Task: estimate the result of a collision-limit estimate on PBE0-D3(BJ) for the gas-phase reaction [Sc(SiH3)3]2 → 2 Sc(SiH3)3 (remark: not checked against measurements).
Answer: log10 of an upper bound on the high-pressure rate constant in s⁻¹ (200 °C) -18.8, log10 of an upper bound on the high-pressure rate constant in s⁻¹ (300 °C) -11.7 and log10 of an upper bound on the high-pressure rate constant in s⁻¹ (400 °C) -6.8

Task: estimate the PBEsol ΔSCF on r2SCAN+rVV10 geometries result for a C atom (in a molecule with no bond to the surface; bonded to 3 H and Si; C-Si 1.87 Å) of intact adsorbed SiMe3(OEt) on O-precovered Ru(0001) (0.25 ML, hcp sites, 2×2) (at a coverage of 0.99/nm²) (remark: not checked against measurements).
Answer: core-level C 1s binding-energy shift (relative to C bonded to 3 H and Si in gaseous SiMe3(OEt), 1.86 Å from its heavy neighbour, after adding the adsorbate-free surface's work function) -0.74 eV

Q: What does r2SCAN+rVV10 give for an N atom (in NO2; bonded to 2 O) of reacted HNO3 (split into NO2 (on Cu) and OH (on Cu)) on clean Cu(111) surface (at a coverage of 1.14/nm²) (remark: other products may be lower)?
A: The bond length N-O is 1.25 Å and the height above the adsorbate-free surface's top heavy atom is 2.7 Å.

Q: What does HSE06 ΔSCF on r2SCAN+rVV10 geometries give for an O atom (in AlClHO; bonded to H and Al; accepting an H bond from O) of the adsorbed product of the step O-AlMeCl* + H2O → O-AlCl(OH)* + CH4 (earlier: AlMe2Cl monomer binds at O-H and loses Me as CH4) on hydroxylated hexagonal La2O3(0001) (10.0 OH/nm²) (at a coverage of 0.83/nm²) (remark: not checked against measurements; one of several forms of this termination; the surface is metastable, as it has a lower form; the product may have lower forms; a little less sure, as it converged slowly)?
A: The core-level O 1s binding-energy shift (relative to O bonded to 2 H in gaseous H2O) is -4.33 eV.

Task: estimate the r²SCAN result for a regular Si-O bond near the interface of HfO2/nitrided SiO2 on Si(001) (1.4 Å into the amorphous SiO2 from interface 2, the first interface of SiO2 with HfO2, total charge 0, reaction: Si-O + H2O → Si-OH + H-O) (remark: one path at one site in one model; the reactants have a lower arrangement; not checked against measurements).
Answer: forward barrier 1.04 eV and reaction energy (final less initial state) 0.63 eV

Q: What does r2SCAN+rVV10 give for the reaction AlCl3(g) + H* → AlCl2* + HCl(g) (exchange with a surface group; the molecule's Cl atom bonds to the surface group's H atom, and the rest of the molecule stays on the surface) at a surface N atom on AlN(000-1) covered with H (3/4 of top-layer atoms capped by H, 1.00 nm² supercell)?
A: The change in the cell's outward dipole (after the step, with any gaseous product gone, from the surface before the step) is -0.88 e Å.

Task: estimate the ωB97M-V/C-PCM//B3LYP-D4 result for the hydrolysis of the Si–C bond in SiF3-CH2SiH3 (a cluster model of SiC or SiCO) by water in aqueous solution (associative route in pure H₂O, 3 explicit waters in addition to the reactants) (remark: this method missed its lab check).
Answer: Gibbs energy of the product complex relative to the separated reactants (25 °C) -52.9 kJ/mol

Q: What does r2SCAN on r2SCAN+rVV10 geometries give for a surface O atom (bonded to 4 Hf; 2.9 Å below the adsorbate-free surface's top heavy atom) beside reacted B2H6 (split into BH2 (on Hf and O) and BH4 (on Hf)) on clean monoclinic HfO2(001) slab (at a coverage of 0.95/nm²) (remark: the surface is metastable, as it has a lower form; other products may be lower)?
A: The Bader charge of O (ground state) is -1.34 e and the Bader charge of O (with the core hole, counting its charge) is -0.81 e.

Q: What does r2SCAN+rVV10 give for a neutral Te atom on As's site in bare GaAs(110) surface (surface cell area 1.35 nm²)?
A: The mean length of the Te atom's bonds to the host (in the top atomic layer) is 2.67 Å, the mean length of the Te atom's bonds to the host (in the second atomic layer) is 2.69 Å, the mean length of the Te atom's bonds to the host (in the third atomic layer) is 2.69 Å, the mean length of the Te atom's bonds to the host (in the fourth atomic layer) is 2.68 Å and the mean length of the Te atom's bonds to the host (in the sixth atomic layer) is 2.67 Å.

Q: What does r2SCAN+rVV10 give for octafluorocyclobutane adsorbed on bare β-Si3N4(0001) (molecularly adsorbed at 0.67 per nm²) (remark: the surface is metastable, as it has a lower form; at best metastable, as a reacted form is lower in r2SCAN+rVV10)?
A: The net Bader charge on the adsorbate is -0.05 e and the vacuum level shift on adsorption is -0.48 eV.

Q: What does r²SCAN give for a Ga atom (bonded to 4 O; 2.94 Å from the defect) at an O vacancy holding one H (charge +1; as H on metal; the missing O was bonded to 3 Ga; nearest metals Ga at 1.7 Å, Ga at 2.0 Å, Ga at 2.3 Å, Ga at 3.3 Å and In at 3.5 Å) in amorphous indium-gallium oxide (1:1 In:Ga) (remark: not checked against measurements; a learned potential made the glass; without the cell's charged background, about 0.2 eV higher per unit of positive charge; with the core hole its sign may differ)?
A: The initial-state Ga 1s binding-energy shift (relative to its element's mean in the defect-free film) is 0.42 eV and the initial-state Ga 1s binding-energy shift (relative to the same atom without the defect) is -0.05 eV.

Task: estimate the r2SCAN on HSE06 geometries result for N on O's site next to interstitial H in θ-Al2O3 (C2/m) (charge -1, spin 1/2, on the O site with 3 Al at a mean 1.83 Å, about Cs symmetry, nucleus: O with 4 Al at 1.84 to 2.00 Å, 2.38 Å from the atom with the most spin, mean of 2 alike) (remark: this charge is never the stable one).
Answer: quadrupole coupling eQVzz/h of ¹⁷O -0.70 MHz and net spin on the atom (in its Voronoi cell) 0.032 electrons

Q: What does transition-state theory with Eckart tunneling on PW6B95-D3(BJ)//ωB97X-D3(BJ) give for the abstraction B(CH3)3(g) + CH3(g) → B(CH2)(CH3)2(g) + CH4(g)?
A: The log10 of the rate constant in cm³ molecule⁻¹ s⁻¹ (100 °C, high-pressure limit) is -16.4, the log10 of the rate constant in cm³ molecule⁻¹ s⁻¹ (200 °C, high-pressure limit) is -15.7, the log10 of the rate constant in cm³ molecule⁻¹ s⁻¹ (300 °C, high-pressure limit) is -15.2 and the log10 of the rate constant in cm³ molecule⁻¹ s⁻¹ (400 °C, high-pressure limit) is -14.8.

Q: What does r2SCAN+rVV10 give for the etch step CH2F2(g) → CH2F (on 1 Cu) + F (on 1 Cu), with the surface's Cu-Cu and Cu-Cu formed (CH2F2 breaking its C-F bond) on bare Cu2O(111) (1.24 nm² cell) (remark: the saddle covers only a later part of the step; the surface is metastable, as it has a lower form)?
A: The calculated gap of the thin slab with its surface states (at the transition state) is 0.85 eV.

Task: estimate the ωB97M-V//r2SCAN+rVV10 result for the reaction AsH2C(CH3)3(g) → AsHC(CH3)3* + H* (dissociative adsorption; AsHC(CH3)3 goes to the Ga atom and H to the As atom) at two bonded surface atoms (bare Ga and bare As) on bare GaAs(110) surface (surface cell area 1.35 nm²) (remark: r2SCAN+rVV10 missed its lab check on barriers).
Answer: activation barrier (from the adsorbed state) 1.56 eV, transition-state energy (relative to the separated reactants) 0.51 eV and reverse barrier 1.37 eV

Q: What does r²SCAN give for an O atom (bonded to 2 In and 1 Zn; 3.68 Å from the defect) at interstitial H (charge -1; as a hydroxyl; nearest metals Zn at 2.3 Å, Zn at 2.5 Å, Zn at 2.7 Å, In at 2.7 Å and In at 2.7 Å) in amorphous indium-zinc oxide (1:3 In:Zn) (remark: such values missed their lab check; a learned potential made the glass; it may ionize in a larger cell; metals trap two of the electrons, and in HSE06 such forms are almost never as stable as charge +1)?
A: The quadrupole coupling C_Q of ¹⁷O is 3.96 MHz and the field-gradient asymmetry η is 0.79.

Q: What does HISS give for As on Si's site next to interstitial Si in diamond cubic Si (Fd-3m) (net spin 1 μB at charge +2 and 0 μB at charge +1, in a metastable form at charge +1) (remark: one charge is never the lowest (negative U); it has rearranged away from the named sites; the pair isn't bound at some charges; from an extrapolated curve; such barriers missed their lab check, and real ones can be far lower)?
A: The classical capture barrier from the configuration-coordinate curves (hole capture at charge +1) is 0.04 eV.

Q: What does PBEsol (partly with r2SCAN force constants) + T-matrix give for Be on the C site in 4H-silicon carbide (4H polytype, quasicubic carbon site, -2 charge state) (remark: not checked against measurements; the defect's scattering is probably a little low; a charged defect's resonance can depend on the cell's size; the change in the bonds probably reaches beyond the atoms calculated)?
A: The lowest resonant phonon-scattering frequency (sharp or broad, from the scattering phase shifts) is 7.7 THz.

Task: estimate the HSE06 on r2SCAN geometries result for an In atom (bonded to 5 O; 3.26 Å from the defect) at interstitial H (charge -1; as H on metal; nearest metals In at 1.7 Å, In at 2.5 Å, In at 3.1 Å, In at 3.3 Å and In at 3.4 Å) in amorphous indium-zinc oxide (5:1 In:Zn) (remark: such values missed their lab check, which had only other elements; a learned potential made the glass; usually not the lowest form at this charge; includes a lasting rearrangement of the glass).
Answer: quadrupole coupling C_Q of ¹¹⁵In -220 MHz

Q: What does optB88-vdW//rev-vdW-DF2 give for the reaction Rh(cod)(Cp)* → Rh(Cp)* + cod* on Rh(211) precovered with 7.3 CO per nm² (1.78 nm² cell, cod: 1,5-cyclooctadiene) (remark: the same calculation in rev-vdW-DF2 missed its lab check on clean surfaces' barriers; the barrier may be far too high, as the path may not begin at the reactant's lowest pose; DFT didn't follow the whole path)?
A: The energy of the transition state relative to the gas-phase reactant is -0.88 eV.

Q: What does HSE give for Zr on In's site next to a vacancy of In in bixbyite In2O3 (Ia-3) (charge -1, spin 1/2, on the In site with 6 O at a mean 2.18 Å and the In site with 6 O at a mean 2.19 Å, about C1 symmetry, nucleus: In with 6 O at 2.14 to 2.20 Å, 4.51 Å from the atom with the most spin) (remark: this charge is never the stable one; the isotropic part lacks core polarization)?
A: The isotropic ¹¹⁵In hyperfine coupling a is -21.7 MHz and the axial ¹¹⁵In hyperfine coupling b (A∥ = a + 2b) is 1.11 MHz.

Q: What does rev-vdW-DF2 give for free-standing WSi2N4 monolayer with an Au adatom (remark: not checked against measurements)?
A: The binding energy of the free neutral atom to the sheet (positive if bound) is 0.43 eV.

Task: estimate the RPBE//rev-vdW-DF2 result for the reaction Zr(cyclo[CCHCHCHCH])(Cp)* → Zr(Cp)* + cyclo[CCHCHCHCH]* on Si-terminated ZrSi2(021) (axes c < a < b) (remark: this method puts whole depositions too far uphill).
Answer: reaction energy (each species adsorbed separately) 0.42 eV

Q: What does RPBE at r2SCAN's lattice give for a Si–Al defect pair (Si_{Ge}–Al_{Ge}) in rutile germania (charge state -1, C_2v symmetry)?
A: The mean distance from Si to 4 O neighbours (for the defect's Si) is 1.788 Å and the mean distance from Al to 6 O neighbours (for the defect's Al) is 1.892 Å.

Task: estimate the HSE06 on r2SCAN geometries result for an O atom (bonded to 3 In and 1 Ga; 2.54 Å from the defect) at an O vacancy with one H 2.0 Å away (charge -1; as H on metal; the missing O was bonded to 1 In and 2 Ga; the metals nearest to the vacant site are In at 1.5 Å, Ga at 2.0 Å, Ga at 2.6 Å, Zn at 3.3 Å and Ga at 3.4 Å) in amorphous In-Ga-Zn oxide (In:Ga:Zn = 2:3:1) (remark: such values missed their lab check; a learned potential made the glass; it may ionize in a larger cell; metals trap two of the electrons, and in HSE06 such forms are almost never as stable as charge +1).
Answer: quadrupole coupling C_Q of ¹⁷O -3.94 MHz

Q: What does r2SCAN+rVV10 give for a surface O atom (bonded to H and Si, and to V of the adsorbate; level with the adsorbate-free surface's top heavy atom) beside the adsorbed product of the step O-VO(OiPr)2* + H → O-VO(OiPr)* + iPrOH (earlier: VO(OiPr)3 binds at O-H and loses OiPr as iPrOH) on α-cristobalite SiO2(101) slab with single (Q3) silanols at a coverage of 4.9 nm⁻² (at a coverage of 0.61/nm²) (remark: the product may have lower forms)?
A: The bond length O-H is 0.97 Å, the bond length O-Si is 1.68 Å and the bond length O-V (to the adsorbate) is 2.09 Å.

Task: estimate the r²SCAN result for Al at the Σ5 (210)[001] symmetric tilt grain boundary in bcc W (most stable site, one solute atom per 0.90 nm²).
Answer: shortest Al-W distance from the solute 2.52 Å, Bader charge of the Al solute 1.72 e and Voronoi volume of the Al solute 15.2 Å³

Q: What does ωB97X-D3(BJ) give for the abstraction Ta(CH3)3Cl2(g) + GeH3(g) → Ta(CH3)3Cl(g) + GeH3Cl(g)?
A: The reaction entropy at 298 K and 1 bar is 31.2 J/(mol K) and the zero-point contribution to the reaction enthalpy is 0.6 kJ/mol.

Q: What does r2SCAN with half a core hole give for an O atom (neighbours Ga at 1.85 Å (which has 4 O), Ga at 1.86 Å (4 O), Ga at 1.93 Å (3 O); 3.13 Å from the defect) at an O vacancy (charge 0; the missing O was bonded to 3 Ga; nearest metals Ga at 1.4 Å, Ga at 1.6 Å, Ga at 2.3 Å, Ga at 3.4 Å and Zn at 3.4 Å) in amorphous gallium-zinc oxide (2:1 Ga:Zn) (remark: such values missed their lab check; a learned potential made the glass)?
A: The shift of the onset of the O K-edge absorption (relative to the same atom without the defect) is -0.46 eV and the shift of the centroid of the O K-edge absorption (relative to the same atom without the defect) is -0.11 eV.

Task: estimate the rev-vdW-DF2 result for SiH3SiH2 adsorbed on the (111) surface of iridium precovered with 1.9 hfac per nm² (1.61 nm² cell, hfac: hexafluoroacetylacetonate) (remark: an adsorbed state may be short-lived; only a state on top of the layer, and a chemisorbed one may have been missed).
Answer: net Bader charge on the adsorbate 0.26 e, work function change on adsorption -1.03 eV and highest harmonic wavenumber of the adsorbate 2214 cm-1

Task: estimate the r2SCAN+rVV10 result for the reaction H2O(g) → OH* + H* (dissociative adsorption; OH goes to the In atom and H to the P atom) at two top atoms that face each other across a trough (bare In and bare P) on clean (110) surface of InP (1.47 nm² surface cell).
Answer: length of the new O-In bond in the product 2.06 Å and length of the new H-P bond in the product 1.42 Å

Q: What does HSE06 on r2SCAN+rVV10 geometries give for layered hexagonal (held flat) ZnO with La on 12.5% of the cation sites and compensating vacancies on 6.25% of the cation sites (stress-free, one quasi-random Zn39La6O48 cell) (remark: this method missed its lab check)?
A: The calculated band gap (counting any defect levels) is 2.79 eV.